Simulation summary

According to r2SCAN meta-GGA, tetragonal GaHfN in I4/mmm, tetragonal has a magnetic moment of 0.00 μB per atom.